crystal & symmetry & method & result \\
\hline
AgInS2 & Cm & PBE & ΔEf -0.33 eV atom⁻¹ \\
CoBe5 & P-3m1 & r²SCAN & elastic shear modulus 136 GPa; modulus of elasticity 310 GPa \\
Rb2MgCrF6 & Cmc21 & r2SCAN+U & volume 14.2 Å3/atom \\
Co2O3 & P-1 & r2SCAN+U & net magnetization 0.00 μB/atom \\